Computed values

r²SCAN+rVV10 gives Mo(CO)6 adsorbed on a full inhibitor layer of pyridine (bound by pyridine → C5H4N* + ½ H2; 4.5 per nm²), less one molecule per cell, on TiN(100) (clean surface) (1.78 nm² cell) (remark: not checked against measurements; its electronic state is in doubt) an adsorption energy of the intact molecule, negative when bound of -0.52 eV.

rev-vdW-DF2//r²SCAN+rVV10 predicts that diethylzinc adsorbed on a full inhibitor layer of (dimethylamino)trimethylsilane (bound by SiMe3(NMe2) + H* → SiC3H9* + C2H7N; 2.5 per nm²) on amorphous HfO2 film surface with an areal OH density of 6.7/nm² (1.19 nm² cell) (remark: not checked against measurements; one patch of a glass that a learned potential made) has an adsorption energy of the intact molecule, negative when bound of -0.46 eV.